Relaxed structures from a DFT study of H2 adsorbed on Si-terminated CoSi2(111) precovered with 10.8 H per nm²

They can include metastable forms and reference structures, such as a clean host or a free molecule. Learned potentials proposed many of the starting structures, and made any amorphous part.

A slab (Co36H14Si72), relaxed in rev-vdW-DF2 with the first 54 atoms held:
122
Lattice="11.3475 0 0 -5.6737 9.8272 0 0 0 27.5" pbc="T T F"
Si 0 2.184 6
Si 3.783 2.184 6
Si 7.565 2.184 6
Si -1.891 5.46 6
Si 1.891 5.46 6
Si 5.674 5.46 6
Si -3.782 8.735 6
Si 0 8.735 6
Si 3.783 8.735 6
Co 1.891 1.092 6.772
Co 5.674 1.092 6.772
Co 9.456 1.092 6.772
Co 0 4.368 6.772
Co 3.783 4.368 6.772
Co 7.565 4.368 6.772
Co -1.891 7.643 6.772
Co 1.891 7.643 6.772
Co 5.674 7.643 6.772
Si 0 0 7.544
Si 3.783 0 7.544
Si 7.565 0 7.544
Si -1.891 3.276 7.544
Si 1.891 3.276 7.544
Si 5.674 3.276 7.544
Si -3.783 6.552 7.544
Si 0 6.552 7.544
Si 3.783 6.552 7.544
Si 1.891 1.092 9.088
Si 5.674 1.092 9.088
Si 9.456 1.092 9.088
Si 0 4.368 9.088
Si 3.783 4.368 9.088
Si 7.565 4.368 9.088
Si -1.891 7.643 9.088
Si 1.891 7.643 9.088
Si 5.674 7.643 9.088
Co 0 0 9.861
Co 3.783 0 9.861
Co 7.565 0 9.861
Co -1.891 3.276 9.861
Co 1.891 3.276 9.861
Co 5.674 3.276 9.861
Co -3.783 6.552 9.861
Co 0 6.552 9.861
Co 3.783 6.552 9.861
Si 0 2.184 10.633
Si 3.783 2.184 10.633
Si 7.565 2.184 10.633
Si -1.891 5.46 10.633
Si 1.891 5.46 10.633
Si 5.674 5.46 10.633
Si -3.782 8.735 10.633
Si 0 8.735 10.633
Si 3.783 8.735 10.633
Si 3.781 0 12.172
Si 1.89 3.275 12.182
Si 5.674 3.275 12.186
Si 9.454 3.274 12.171
Si -0.001 6.548 12.175
Si -3.782 6.553 12.174
Si 3.781 6.553 12.17
Si 1.891 9.826 12.186
Si 5.673 9.824 12.176
Co -1.893 5.471 12.942
Co -3.794 8.729 12.945
Co 0.006 8.724 12.95
Co 0.003 2.168 12.952
Co 3.783 2.188 12.963
Co 7.561 2.179 12.964
Co 1.88 5.46 12.954
Co 5.686 5.461 12.951
Co 3.789 8.744 12.956
Si 1.9 1.095 13.713
Si 5.662 1.086 13.715
Si 9.453 1.102 13.731
Si -0.008 4.363 13.688
Si 3.775 4.376 13.695
Si 7.571 4.368 13.711
Si -1.893 7.65 13.704
Si 1.892 7.635 13.713
Si 5.668 7.635 13.722
Si 0.045 2.178 15.232
Si 7.486 2.189 15.244
Si 5.696 5.421 15.231
Si -1.88 5.519 15.219
Si -3.822 8.728 15.204
Si 0.015 8.683 15.231
Si 3.778 8.774 15.216
Si 3.765 2.273 15.266
Si 1.801 5.436 15.253
Co -0.065 4.34 16.011
Co 3.762 4.445 16.01
Co 1.895 1.074 16.075
Co 5.634 1.064 16.064
Co 9.435 1.1 16.14
Co 7.581 4.377 16.073
Co -1.923 7.669 16.073
Co 1.91 7.655 16.074
Co 5.666 7.654 16.14
Si -0.004 0.017 16.613
Si 7.535 0.002 16.591
Si 9.445 3.292 16.582
Si 3.767 6.558 16.586
Si 7.562 6.551 16.591
Si -1.91 9.826 16.584
Si 1.879 3.3 16.779
Si 5.64 3.288 16.788
Si -0.012 6.537 16.79
H 2.527 0.724 17.513
H 5.016 0.721 17.505
H 9.446 1.89 17.543
H -0.622 4.03 17.476
H 8.205 4.028 17.512
H 3.75 5.079 17.478
H 4.985 7.247 17.541
H 2.519 7.27 17.512
H -1.909 8.39 17.509
H 1.893 3.323 18.284
H 5.609 3.281 18.294
H 0.005 6.511 18.296
H 0.254 8.644 19.708
H 0.23 9.336 20.002

A slab (Co36H14Si72), relaxed in rev-vdW-DF2 with the first 54 atoms held:
122
Lattice="11.3475 0 0 -5.6737 9.8272 0 0 0 27.5" pbc="T T F"
Si 0 2.184 6
Si 3.783 2.184 6
Si 7.565 2.184 6
Si -1.891 5.46 6
Si 1.891 5.46 6
Si 5.674 5.46 6
Si -3.782 8.735 6
Si 0 8.735 6
Si 3.783 8.735 6
Co 1.891 1.092 6.772
Co 5.674 1.092 6.772
Co 9.456 1.092 6.772
Co 0 4.368 6.772
Co 3.783 4.368 6.772
Co 7.565 4.368 6.772
Co -1.891 7.643 6.772
Co 1.891 7.643 6.772
Co 5.674 7.643 6.772
Si 0 0 7.544
Si 3.783 0 7.544
Si 7.565 0 7.544
Si -1.891 3.276 7.544
Si 1.891 3.276 7.544
Si 5.674 3.276 7.544
Si -3.783 6.552 7.544
Si 0 6.552 7.544
Si 3.783 6.552 7.544
Si 1.891 1.092 9.088
Si 5.674 1.092 9.088
Si 9.456 1.092 9.088
Si 0 4.368 9.088
Si 3.783 4.368 9.088
Si 7.565 4.368 9.088
Si -1.891 7.643 9.088
Si 1.891 7.643 9.088
Si 5.674 7.643 9.088
Co 0 0 9.861
Co 3.783 0 9.861
Co 7.565 0 9.861
Co -1.891 3.276 9.861
Co 1.891 3.276 9.861
Co 5.674 3.276 9.861
Co -3.783 6.552 9.861
Co 0 6.552 9.861
Co 3.783 6.552 9.861
Si 0 2.184 10.633
Si 3.783 2.184 10.633
Si 7.565 2.184 10.633
Si -1.891 5.46 10.633
Si 1.891 5.46 10.633
Si 5.674 5.46 10.633
Si -3.782 8.735 10.633
Si 0 8.735 10.633
Si 3.783 8.735 10.633
Si 3.781 0 12.172
Si 1.89 3.276 12.182
Si 5.674 3.275 12.186
Si 9.454 3.274 12.171
Si -0.001 6.548 12.175
Si -3.782 6.553 12.174
Si 3.781 6.553 12.17
Si 1.891 9.826 12.186
Si 5.673 9.824 12.176
Co -1.893 5.471 12.942
Co -3.794 8.729 12.945
Co 0.005 8.724 12.95
Co 0.003 2.168 12.951
Co 3.783 2.188 12.963
Co 7.561 2.179 12.964
Co 1.88 5.46 12.954
Co 5.686 5.461 12.951
Co 3.789 8.744 12.956
Si 1.9 1.095 13.713
Si 5.662 1.086 13.714
Si 9.453 1.102 13.731
Si -0.008 4.363 13.688
Si 3.775 4.376 13.695
Si 7.571 4.368 13.711
Si -1.893 7.65 13.704
Si 1.892 7.635 13.713
Si 5.668 7.635 13.722
Si 0.045 2.178 15.231
Si 7.486 2.189 15.244
Si 5.696 5.421 15.231
Si -1.88 5.52 15.219
Si -3.822 8.728 15.204
Si 0.015 8.683 15.231
Si 3.778 8.774 15.216
Si 3.765 2.273 15.266
Si 1.801 5.436 15.253
Co -0.065 4.34 16.011
Co 3.762 4.445 16.01
Co 1.894 1.074 16.074
Co 5.634 1.064 16.063
Co 9.435 1.1 16.14
Co 7.581 4.377 16.073
Co -1.923 7.669 16.073
Co 1.91 7.655 16.074
Co 5.666 7.654 16.14
Si -0.004 0.017 16.613
Si 7.534 0.002 16.591
Si 9.444 3.292 16.582
Si 3.767 6.558 16.586
Si 7.562 6.551 16.591
Si -1.91 9.826 16.584
Si 1.879 3.3 16.778
Si 5.64 3.288 16.788
Si -0.012 6.537 16.79
H 2.526 0.724 17.513
H 5.015 0.722 17.505
H 9.446 1.89 17.543
H -0.621 4.029 17.476
H 8.205 4.027 17.512
H 3.75 5.079 17.478
H 4.985 7.247 17.541
H 2.519 7.27 17.512
H -1.909 8.39 17.509
H 1.893 3.323 18.283
H 5.609 3.281 18.293
H 0.005 6.511 18.295
H 0.191 8.632 19.694
H 0.146 9.323 19.987

A slab (Co36H14Si72), relaxed in rev-vdW-DF2 with the first 54 atoms held:
122
Lattice="11.3475 0 0 -5.6737 9.8272 0 0 0 27.5" pbc="T T F"
Si 0 2.184 6
Si 3.783 2.184 6
Si 7.565 2.184 6
Si -1.891 5.46 6
Si 1.891 5.46 6
Si 5.674 5.46 6
Si -3.782 8.735 6
Si 0 8.735 6
Si 3.783 8.735 6
Co 1.891 1.092 6.772
Co 5.674 1.092 6.772
Co 9.456 1.092 6.772
Co 0 4.368 6.772
Co 3.783 4.368 6.772
Co 7.565 4.368 6.772
Co -1.891 7.643 6.772
Co 1.891 7.643 6.772
Co 5.674 7.643 6.772
Si 0 0 7.544
Si 3.783 0 7.544
Si 7.565 0 7.544
Si -1.891 3.276 7.544
Si 1.891 3.276 7.544
Si 5.674 3.276 7.544
Si -3.783 6.552 7.544
Si 0 6.552 7.544
Si 3.783 6.552 7.544
Si 1.891 1.092 9.088
Si 5.674 1.092 9.088
Si 9.456 1.092 9.088
Si 0 4.368 9.088
Si 3.783 4.368 9.088
Si 7.565 4.368 9.088
Si -1.891 7.643 9.088
Si 1.891 7.643 9.088
Si 5.674 7.643 9.088
Co 0 0 9.861
Co 3.783 0 9.861
Co 7.565 0 9.861
Co -1.891 3.276 9.861
Co 1.891 3.276 9.861
Co 5.674 3.276 9.861
Co -3.783 6.552 9.861
Co 0 6.552 9.861
Co 3.783 6.552 9.861
Si 0 2.184 10.633
Si 3.783 2.184 10.633
Si 7.565 2.184 10.633
Si -1.891 5.46 10.633
Si 1.891 5.46 10.633
Si 5.674 5.46 10.633
Si -3.782 8.735 10.633
Si 0 8.735 10.633
Si 3.783 8.735 10.633
Si 3.781 0 12.172
Si 1.89 3.275 12.182
Si 5.674 3.275 12.186
Si 9.454 3.273 12.171
Si -0.001 6.549 12.175
Si -3.782 6.552 12.174
Si 3.781 6.553 12.17
Si 1.891 9.826 12.185
Si 5.673 9.824 12.176
Co -1.893 5.47 12.941
Co -3.795 8.729 12.944
Co 0.003 2.169 12.951
Co 3.784 2.188 12.964
Co 7.56 2.178 12.965
Co 1.88 5.46 12.954
Co 5.686 5.461 12.951
Co 0.005 8.724 12.95
Co 3.789 8.744 12.956
Si 1.899 1.096 13.712
Si 5.661 1.085 13.717
Si 9.453 1.102 13.731
Si -0.008 4.363 13.689
Si 3.774 4.376 13.695
Si 7.571 4.368 13.711
Si -1.893 7.65 13.702
Si 1.892 7.635 13.713
Si 5.668 7.635 13.722
Si 0.045 2.18 15.231
Si 7.486 2.189 15.245
Si 5.696 5.421 15.231
Si -1.88 5.519 15.218
Si -3.823 8.729 15.203
Si 0.015 8.682 15.232
Si 3.778 8.774 15.216
Si 3.766 2.273 15.267
Si 1.801 5.436 15.253
Co -0.065 4.342 16.012
Co 3.761 4.445 16.01
Co 1.894 1.074 16.072
Co 5.634 1.063 16.068
Co 9.435 1.101 16.139
Co 7.581 4.376 16.073
Co -1.925 7.669 16.07
Co 1.911 7.655 16.073
Co 5.667 7.655 16.141
Si -0.004 0.018 16.611
Si 7.536 0.002 16.591
Si 9.445 3.293 16.583
Si 3.767 6.558 16.586
Si 7.562 6.55 16.59
Si -1.911 9.825 16.584
Si 1.879 3.3 16.779
Si 5.639 3.289 16.788
Si -0.013 6.54 16.792
H 2.525 0.725 17.511
H 5.014 0.716 17.51
H 9.446 1.89 17.542
H -0.622 4.031 17.477
H 8.205 4.028 17.512
H 3.75 5.079 17.478
H 4.985 7.247 17.542
H 2.519 7.269 17.511
H -1.913 8.388 17.506
H 1.894 3.321 18.284
H 5.609 3.283 18.294
H 0.001 6.521 18.297
H -4.162 8.562 19.492
H -3.768 8.854 20.062

A slab (Co36H14Si72), relaxed in rev-vdW-DF2 with the first 54 atoms held:
122
Lattice="11.3475 0 0 -5.6737 9.8272 0 0 0 27.5" pbc="T T F"
Si 0 2.184 6
Si 3.783 2.184 6
Si 7.565 2.184 6
Si -1.891 5.46 6
Si 1.891 5.46 6
Si 5.674 5.46 6
Si -3.782 8.735 6
Si 0 8.735 6
Si 3.783 8.735 6
Co 1.891 1.092 6.772
Co 5.674 1.092 6.772
Co 9.456 1.092 6.772
Co 0 4.368 6.772
Co 3.783 4.368 6.772
Co 7.565 4.368 6.772
Co -1.891 7.643 6.772
Co 1.891 7.643 6.772
Co 5.674 7.643 6.772
Si 0 0 7.544
Si 3.783 0 7.544
Si 7.565 0 7.544
Si -1.891 3.276 7.544
Si 1.891 3.276 7.544
Si 5.674 3.276 7.544
Si -3.783 6.552 7.544
Si 0 6.552 7.544
Si 3.783 6.552 7.544
Si 1.891 1.092 9.088
Si 5.674 1.092 9.088
Si 9.456 1.092 9.088
Si 0 4.368 9.088
Si 3.783 4.368 9.088
Si 7.565 4.368 9.088
Si -1.891 7.643 9.088
Si 1.891 7.643 9.088
Si 5.674 7.643 9.088
Co 0 0 9.861
Co 3.783 0 9.861
Co 7.565 0 9.861
Co -1.891 3.276 9.861
Co 1.891 3.276 9.861
Co 5.674 3.276 9.861
Co -3.783 6.552 9.861
Co 0 6.552 9.861
Co 3.783 6.552 9.861
Si 0 2.184 10.633
Si 3.783 2.184 10.633
Si 7.565 2.184 10.633
Si -1.891 5.46 10.633
Si 1.891 5.46 10.633
Si 5.674 5.46 10.633
Si -3.782 8.735 10.633
Si 0 8.735 10.633
Si 3.783 8.735 10.633
Si 3.781 0 12.171
Si 1.89 3.275 12.182
Si 5.673 3.275 12.186
Si 9.454 3.273 12.171
Si -0.001 6.548 12.175
Si -3.781 6.553 12.174
Si 3.781 6.552 12.17
Si 1.891 9.825 12.185
Si 5.673 9.824 12.177
Co -1.893 5.47 12.942
Co -3.795 8.729 12.945
Co 0.003 2.168 12.951
Co 3.783 2.188 12.964
Co 7.56 2.178 12.964
Co 1.88 5.46 12.954
Co 5.686 5.461 12.951
Co 0.005 8.724 12.95
Co 3.789 8.743 12.955
Si 1.899 1.095 13.714
Si 5.661 1.085 13.716
Si 9.452 1.102 13.73
Si -0.008 4.363 13.69
Si 3.775 4.376 13.694
Si 7.571 4.368 13.711
Si -1.894 7.649 13.704
Si 1.892 7.635 13.712
Si 5.668 7.635 13.722
Si 0.044 2.179 15.231
Si 7.485 2.189 15.244
Si 5.697 5.422 15.23
Si -1.88 5.519 15.22
Si -3.823 8.729 15.204
Si 0.015 8.682 15.232
Si 3.778 8.773 15.215
Si 3.765 2.273 15.267
Si 1.801 5.436 15.253
Co -0.064 4.34 16.013
Co 3.763 4.446 16.008
Co 1.893 1.075 16.076
Co 5.633 1.063 16.068
Co 9.434 1.1 16.135
Co 7.581 4.376 16.073
Co -1.924 7.669 16.071
Co 1.911 7.654 16.073
Co 5.666 7.655 16.14
Si -0.005 0.018 16.613
Si 7.535 0.001 16.591
Si 9.444 3.292 16.583
Si 3.768 6.559 16.586
Si 7.561 6.551 16.591
Si -1.911 9.825 16.585
Si 1.881 3.301 16.776
Si 5.64 3.289 16.788
Si -0.013 6.539 16.792
H 2.524 0.723 17.514
H 5.015 0.716 17.51
H 9.441 1.887 17.538
H -0.621 4.027 17.478
H 8.205 4.026 17.512
H 3.751 5.079 17.477
H 4.985 7.248 17.541
H 2.519 7.269 17.511
H -1.913 8.389 17.508
H 1.904 3.329 18.281
H 5.608 3.283 18.293
H 0.003 6.518 18.298
H 0.221 2.17 19.704
H -0.37 1.826 20.017

A slab (Co36H14Si72), relaxed in rev-vdW-DF2 with the first 54 atoms held:
122
Lattice="11.3475 0 0 -5.6737 9.8272 0 0 0 27.5" pbc="T T F"
Si 0 2.184 6
Si 3.783 2.184 6
Si 7.565 2.184 6
Si -1.891 5.46 6
Si 1.891 5.46 6
Si 5.674 5.46 6
Si -3.782 8.735 6
Si 0 8.735 6
Si 3.783 8.735 6
Co 1.891 1.092 6.772
Co 5.674 1.092 6.772
Co 9.456 1.092 6.772
Co 0 4.368 6.772
Co 3.783 4.368 6.772
Co 7.565 4.368 6.772
Co -1.891 7.643 6.772
Co 1.891 7.643 6.772
Co 5.674 7.643 6.772
Si 0 0 7.544
Si 3.783 0 7.544
Si 7.565 0 7.544
Si -1.891 3.276 7.544
Si 1.891 3.276 7.544
Si 5.674 3.276 7.544
Si -3.783 6.552 7.544
Si 0 6.552 7.544
Si 3.783 6.552 7.544
Si 1.891 1.092 9.088
Si 5.674 1.092 9.088
Si 9.456 1.092 9.088
Si 0 4.368 9.088
Si 3.783 4.368 9.088
Si 7.565 4.368 9.088
Si -1.891 7.643 9.088
Si 1.891 7.643 9.088
Si 5.674 7.643 9.088
Co 0 0 9.861
Co 3.783 0 9.861
Co 7.565 0 9.861
Co -1.891 3.276 9.861
Co 1.891 3.276 9.861
Co 5.674 3.276 9.861
Co -3.783 6.552 9.861
Co 0 6.552 9.861
Co 3.783 6.552 9.861
Si 0 2.184 10.633
Si 3.783 2.184 10.633
Si 7.565 2.184 10.633
Si -1.891 5.46 10.633
Si 1.891 5.46 10.633
Si 5.674 5.46 10.633
Si -3.782 8.735 10.633
Si 0 8.735 10.633
Si 3.783 8.735 10.633
Si 3.781 0 12.171
Si 1.89 3.275 12.182
Si 5.673 3.275 12.186
Si 9.454 3.273 12.171
Si -0.001 6.549 12.175
Si -3.781 6.553 12.174
Si 3.781 6.552 12.17
Si 1.891 9.826 12.185
Si 5.673 9.824 12.176
Co -1.892 5.47 12.942
Co -3.794 8.729 12.945
Co 0.003 2.168 12.951
Co 3.784 2.188 12.964
Co 7.56 2.179 12.964
Co 1.88 5.46 12.954
Co 5.686 5.461 12.951
Co 0.005 8.724 12.95
Co 3.789 8.743 12.955
Si 1.9 1.096 13.714
Si 5.661 1.085 13.717
Si 9.453 1.102 13.73
Si -0.007 4.363 13.689
Si 3.775 4.376 13.694
Si 7.571 4.368 13.711
Si -1.893 7.65 13.704
Si 1.892 7.635 13.712
Si 5.669 7.635 13.722
Si 0.044 2.179 15.231
Si 7.486 2.189 15.244
Si 5.698 5.422 15.23
Si -1.879 5.519 15.219
Si -3.823 8.729 15.204
Si 0.015 8.682 15.232
Si 3.778 8.773 15.215
Si 3.766 2.273 15.267
Si 1.802 5.436 15.253
Co -0.064 4.34 16.013
Co 3.764 4.446 16.008
Co 1.894 1.075 16.076
Co 5.634 1.063 16.068
Co 9.435 1.1 16.136
Co 7.582 4.377 16.073
Co -1.924 7.669 16.072
Co 1.911 7.654 16.073
Co 5.667 7.655 16.14
Si -0.004 0.018 16.614
Si 7.536 0.001 16.591
Si 9.445 3.292 16.582
Si 3.768 6.559 16.586
Si 7.561 6.551 16.591
Si -1.911 9.825 16.585
Si 1.882 3.302 16.776
Si 5.64 3.289 16.788
Si -0.012 6.539 16.792
H 2.525 0.723 17.514
H 5.015 0.716 17.51
H 9.442 1.888 17.538
H -0.621 4.028 17.477
H 8.205 4.026 17.512
H 3.752 5.079 17.477
H 4.986 7.248 17.541
H 2.52 7.269 17.511
H -1.912 8.389 17.508
H 1.906 3.33 18.281
H 5.608 3.283 18.293
H 0.004 6.518 18.298
H 0.2 2.288 19.715
H -0.397 1.954 20.027
